Calculated properties

compound & space group & case & functional & remark & result \\
\hline
sphalerite-type CdTe & - & +1% uniaxial strain along [001] & PBEsol+D3(BJ) & - & elastic strain energy 0.132 meV atom⁻¹; axial stress under uniaxial loading (tensile positive) 0.228 GPa \\
zinc-blende GaN & F-43m & +2.25% uniaxial strain along [111], other dimensions held & Stillinger-Weber (force field) & - & elastic strain energy 6.637 meV atom⁻¹; axial stress under uniaxial loading (tensile positive) 8.176 GPa \\
In2GaN3 & P-3m1 & +2% biaxial strain in the (0001) plane, other dimensions held & DFT (PBEsol) & - & elastic strain energy 12.48 meV atom⁻¹; average in-plane stress (tensile positive) 8.558 GPa \\
ordered In0.25Ga0.75P & P3m1 & -2.4% biaxial strain in the (10-10) plane & DFT (PBEsol) & - & elastic strain energy 13.38 meV atom⁻¹; average in-plane stress (tensile positive) -4.279 GPa \\
Cs2Ac2SeS3 & Pm & +1.6% uniaxial strain along [100] & DFT (PBEsol) & - & elastic strain energy 1.417 meV atom⁻¹; axial stress under uniaxial loading (tensile positive) 0.827 GPa \\
Sn2GePb5 & Pm & +3% biaxial strain in the (001) plane & HSE03 & doubtful & elastic strain energy 14.14 meV atom⁻¹ \\
Cd5SSeTe3 & R3m & +0.8% uniaxial strain along [0001] & DFT-LDA & - & elastic strain energy 0.355 meV atom⁻¹; axial stress under uniaxial loading (tensile positive) 0.461 GPa \\
In5NP2As2 & R3m & -2.4% biaxial strain in the (0001) plane & MACE-MPA-0 (machine-learned potential) & - & elastic strain energy 11.80 meV atom⁻¹; average in-plane stress (tensile positive) -3.172 GPa \\
K2Li2SnTe4 & Fmm2 & +1.2% biaxial strain in the (001) plane & MACE-MPA-0+D3(BJ) (machine-learned potential) & - & elastic strain energy 1.211 meV atom⁻¹; average in-plane stress (tensile positive) 0.513 GPa \\
ZrRuTe & F-43m & +1.6% uniaxial strain along [111] & WC & - & elastic strain energy 2.763 meV atom⁻¹; axial stress under uniaxial loading (tensile positive) 2.646 GPa \\
TiAl3-type Pd3In & I4/mmm & +2% biaxial strain in the (110) plane, other dimensions held & PET-OMAD-S (machine-learned potential) & - & elastic strain energy 12.88 meV atom⁻¹; average in-plane stress (tensile positive) 6.270 GPa \\
GaAl2P3 & P3m1 & -1.6% uniaxial strain along [0001] & PET-OMAD-S+D3(BJ) (machine-learned potential) & - & elastic strain energy 2.210 meV atom⁻¹; axial stress under uniaxial loading (tensile positive) -2.234 GPa \\
Sr5MgO6 & C2/m & +3% biaxial strain in the (100) plane & DFT-LDA & - & elastic strain energy 17.16 meV atom⁻¹; average in-plane stress (tensile positive) 5.784 GPa \\
Mg2CdHgS2Se2 & Pmm2 & -1.5% biaxial strain in the (010) plane & DFT (r2SCAN) & - & elastic strain energy 2.972 meV atom⁻¹; average in-plane stress (tensile positive) -1.221 GPa \\
CsRb2At3 & P-3m1 & +1% biaxial strain in the (0001) plane, other dimensions held & DFT (r2SCAN) & - & elastic strain energy 0.701 meV atom⁻¹; average in-plane stress (tensile positive) 0.193 GPa \\
InAl2NAs2 & I-4m2 & +3% biaxial strain in the (001) plane, other dimensions held & SevenNet-0 (machine-learned potential) & - & elastic strain energy 21.32 meV atom⁻¹; average in-plane stress (tensile positive) 5.581 GPa \\